Calculated properties

1. Tl₂SiS₃(111) (P1̄): r²SCAN+rVV10 surface energy 0.27 J m⁻²
2. Pb8Sn7IrTe16 (Cm), (021) surface: r²SCAN+rVV10 surface energy 0.34 J m⁻²